Computed values

[r2SCAN] langasite-type SNGS: high-frequency relative permittivity = 3.30, ionic contribution to the dielectric constant = 11.1, index of refraction = 1.82, double refraction = 0.075, normal-incidence reflectance below the band gap = 0.084, electronic part of the polarisability (αel) = 31.4 Å³ per formula unit